Pt3Ge(010) surface [#12], 7.8-Å-thick slab
functional: GGA-PBE
density of states N(E) averaged over approximately EF ± 0.2 eV: 0.729 states/eV per atom

gallium bismuthide (GaBi) [#129], (001) facet, 18.8-Å-thick slab
functional: GGA-PBEsol
remark: doubtful
density of states N(E) averaged over approximately EF ± 0.2 eV: 0.299 states/eV per atom

PtTe [P63/mmc], (10-10) surface, 18.3 Å film
functional: GGA-PBEsol
density of states N(E) averaged over approximately EF ± 0.2 eV: 0.531 states/eV per atom

FeCoNi [#44]
functional: r²SCAN
density of states N(E) averaged over approximately EF ± 0.2 eV: 0.796 states/eV per atom
mean Fermi velocity ⟨vF⟩: 3.170 10⁵ m/s
spin polarisation in the vicinity of the Fermi level: -68.25 %
largest on-site spin moment: 2.858 Bohr magnetons

nickel diantimonide (NiSb2) [#58], (010) facet, 12.5-Å-thick slab
functional: r2SCAN+rVV10
density of states N(E) averaged over approximately EF ± 0.2 eV: 0.501 states/eV per atom

AuPdSn2(11-20) surface [#164], 8.5-Å-thick slab
functional: GGA-PBEsol
density of states N(E) averaged over approximately EF ± 0.2 eV: 0.643 states/eV per atom

beryllium (Be) [#194], (11-20) facet, 13.6-Å-thick slab
functional: r²SCAN
density of states N(E) averaged over approximately EF ± 0.2 eV: 0.078 states/eV per atom

CrPI [#160]
functional: GGA-PBE
density of states N(E) averaged over approximately EF ± 0.2 eV: 0.605 states/eV per atom
mean Fermi velocity ⟨vF⟩: 2.426 10⁵ m/s
spin polarisation in the vicinity of the Fermi level: 96.11 %
largest on-site spin moment: 2.185 Bohr magnetons

Co2NiSi6 [Immm], (001) surface, 16.8 Å film
functional: WC
density of states N(E) averaged over approximately EF ± 0.2 eV: 0.353 states/eV per atom

Ni3Sn4(001) surface [#12], 5.1-Å-thick slab
functional: GGA-PBE
density of states N(E) averaged over approximately EF ± 0.2 eV: 0.754 states/eV per atom

Ge2SiC [#156]
functional: r2SCAN+rVV10
density of states N(E) averaged over approximately EF ± 0.2 eV: 0.122 states/eV per atom

Heusler TiFe2Sn [Fm-3m], (110) surface, 4.2 Å film
functional: LDA
density of states N(E) averaged over approximately EF ± 0.2 eV: 1.204 states/eV per atom
spin polarisation in the vicinity of the Fermi level: -56.50 %
largest on-site spin moment: 1.063 Bohr magnetons

Au [Fm-3m], (111) surface, 9.4 Å film
functional: r2SCAN+D3(BJ)
density of states N(E) averaged over approximately EF ± 0.2 eV: 0.287 states/eV per atom

Ni3Sn3Bi [Cm]
functional: r²SCAN
density of states N(E) averaged over approximately EF ± 0.2 eV: 0.425 states/eV per atom

L12 TiPt3 [Pm-3m], (111) surface, 4.5 Å film
functional: GGA-PBEsol
density of states N(E) averaged over approximately EF ± 0.2 eV: 1.139 states/eV per atom

WNb, (100) film, about 10 Å thick, with Ni for the outermost Nb
functional: GGA-PBE
density of states N(E) averaged over approximately EF ± 0.2 eV: 1.051 states/eV per atom